Simulation summary

We ran LDA on Ba2SnTiO6 (P4/mmm) and found that its harmonic mean of the directional hole effective masses is 1.280 mₑ.